Computed values

compound & space group & case & functional & remark & result & experiment \\
\hline
titanium hydride (TiH2) & - & (101) film, thickness ≈ 8 Å, Cl substituted for the outermost H & r2SCAN meta-GGA & - & D(E) averaged from about 0.2 eV below to about 0.2 eV above EF 0.369 states/eV per atom & - \\
Cd2PI(11-20) slab & P3m1, No. 156 & 6.5-Å-thick slab & DFT (PBEsol) & - & computed E_gap 1.56 eV & - \\
LiAgF4 & P21/c & - & r2SCAN meta-GGA & - & volume 12.9 Å^3/atom & - \\
InGa4Sb5 & R3m & (11-20) surface, 4.4 Å film & DFT (PBEsol) & - & computed E_gap 0.95 eV & - \\
Li4Sc2BiSbS8 & P-1, No. 2 & - & DFT (PBEsol) & - & harmonic mean of the directional hole effective masses 0.482 m0; Li2ScBiS4–Li2ScSbS4 mixing energy (C2/m endmembers as reference) 0.660 meV/atom & - \\
tetragonal hafnium oxide & - & neutral Hf vacancy defect, O-rich case, periodic cell with 48 atoms & DFT (PBE) & doubtful: it includes the strain energy of another functional's geometry & formation energy E_f 5.54 eV & - \\
ordered AlP0.5Sb0.5(11-20) slab & R3m, No. 160 & 4.1-Å-thick slab & WC & - & computed E_gap 1.85 eV & - \\
ordered Si0.5Ge0.5 & P1, No. 1 & Bi on the Ge site (site 4 of 4), 1 out of 16 & PW91 & - & computed widest band gap in the vicinity of the Fermi level 0.342 eV; computed occupied-unoccupied gap 0.000 eV & Si0.5Ge0.5 (alloy, amorphous): optical gap 1.43 eV (film, hydrogenated a-Si,Ge:H, about 50 at.% Ge, magnetron sputtered, Tauc plot) \\
strontium stannate (SrSnO3) & Imma, No. 74 & - & DFT (PBEsol) & - & a-axis lattice constant 5.718 Å; unit-cell parameter b 8.055 Å; length of lattice vector c 5.773 Å; ρ 6.354 g/cm³; average nearest-neighbor distance 2.147 Å; average distance d_avg from Sr to the 5 nearest atoms 2.568 Å & SrSnO3 (orthorhombic, Pnma): density 6.56 g/cm³ (powder, X-ray density) \\
TiCrC2 & R-3m, No. 166 & - & DFT-LDA & - & D(E) averaged from about 0.2 eV below to about 0.2 eV above EF 0.487 states/eV per atom; Fermi-surface average of vF 2.862 10⁵ m/s & - \\
Hf3As2S3 & P-62m, No. 189 & neutral As vacancy defect, 24-atom supercell, elemental reference states & DFT (PBE) & - & formation energy E_f 1.56 eV & - \\
WPb2 & P6222 & (0001) surface, 12.7 Å film & r2SCAN meta-GGA & - & work function 4.17 eV & - \\